We ran r2SCAN on WZnSrBaO6 [F-43m, no. 216] and found that its elastic constant (C11) is 211 GPa, its elastic constant (C12) is 116 GPa and its elastic constant (C44) is 85.6 GPa.
We ran r2SCAN on Al4Ga5Zn [C2/m, no. 12] and found that its mean Bader basin volume (Zn) is 18.1 Å³, its mean Bader basin volume (Ga) is 21.0 Å³ and its mean Bader basin volume (Al) is 13.7 Å³.
We ran r2SCAN on Al4NiBa [Pmma, no. 51] and found that its elastic constant (C11) is 131 GPa, its elastic constant (C12) is 39.6 GPa, its elastic constant (C13) is 16.9 GPa, its elastic constant (C22) is 132 GPa, its elastic constant (C23) is 39.3 GPa and its elastic constant (C33) is 77.0 GPa.
When ordered Mg0.5Cd0.25Zn0.25Se [I-42m, no. 121] is calculated with r²SCAN+rVV10, the mean Bader basin volume (Mg) is 6.8 Å³, the mean Bader basin volume (Cd) is 21.9 Å³, the mean Bader basin volume (Zn) is 14.7 Å³ and the mean Bader basin volume (Se) is 38.7 Å³.
When Ir2Bi2O7 pyrochlore is calculated with r2SCAN, the unscreened plasma energy of free electrons is 2.72 eV, the sunlight absorbed by an opaque piece is 70 %, the daylight through a 10 nm film is 87 % and the mean interband ε2 from 800 to 2500 nm is 7.6.
When α-(UO2)2(C2O4)(OH)2·2H2O is calculated with r²SCAN+rVV10, the electron mass (along [10−1]) is 15 m_e.
When Fe2Co5Si [Pbam] is calculated with r2SCAN, the mean Bader charge (Fe) is 0.37 e, the mean Bader charge (Co) is -0.19 e and the mean Bader charge (Si) is 0.20 e.
We ran r2SCAN on SnRh6Ba2As [R-3, no. 148] and found that its states at the Fermi level per eV per atom of its element (Ba 5d) is 0.24, its states at the Fermi level per eV per atom of its element (Rh 4d) is 1.34, its states at the Fermi level per eV per atom of its element (Sn 5s) is 0.068, its states at the Fermi level per eV per atom of its element (Sn 5p) is 0.24, its states at the Fermi level per eV per atom of its element (As 4s) is 0.016 and its states at the Fermi level per eV per atom of its element (As 4p) is 0.43.
We ran r2SCAN on Mo3TiN4 [Pm-3m, no. 221] and found that its volume is 10.1 Å³ per atom.
We ran r2SCAN on ScTi5Ir6 [Immm] and found that its nearest neighbours (Ti–Ir) is 2.61 Å and its nearest neighbours (Sc–Ir) is 2.81 Å.
We ran r²SCAN+U+rVV10 on V3O7 [Pmmn, no. 59] and found that its shear modulus is 45.1 GPa, its Young's modulus is 112 GPa, its Poisson ratio is 0.25, its density is 3.65 g/cm³, its hydrostatic bulk modulus is 48.7 GPa and its universal anisotropy index is 3.9. Measurements on V3O7 (C2/c) find a density of 3.61 g/cm³.
We ran r²SCAN+U on FeTiP2O8 [P21/m, no. 11] and found that its electron density of states mass is 14 m_e, its effective density of conduction states at 300 K is 1.3e+21 per cm³, its distance to the next conduction band of its spin is 0.00 eV, its hole density of states mass is 23 m_e, its effective density of valence states at 300 K is 2.7e+21 per cm³ and its distance to the next valence band of its spin is 0.00 eV.
When CuPt2Si4 [R-3m, no. 166] is calculated with r2SCAN, the reflectance (450 nm) is 49 %, the reflectance (550 nm) is 55 %, the reflectance (633 nm) is 55 % and the reflectance (650 nm) is 55 %.
When YBaF5 [P4/mmm, no. 123] is calculated with r2SCAN, the distance to the next valence band is 0.00 eV.
We ran r²SCAN shifted to the HSE06 gap on GaRbPH [P3m1, no. 156] and found that its refractive index at long wavelengths is 2.41, its electronic permittivity is 5.82, its refractive index at 589 nm is 2.63, its birefringence at long wavelengths is 0.323, its birefringence at 589 nm is 0.445 and its onset of direct absorption at 1 per μm is 2.60 eV.
When Ga2Pd3Mn [P2/m, no. 10] is calculated with r2SCAN, the states at the Fermi level is 0.31 per eV per atom.